Task: estimate the r2SCAN+rVV10 result for single Br atom on free-standing graphene, V6 pore, 6 rim C–H terminations (one H per rim atom) (remark: r2SCAN+rVV10 missed the one such barrier measured; the atom probably desorbs more easily than it passes).
Answer: barrier to pass through the sheet from where it lands 2.47 eV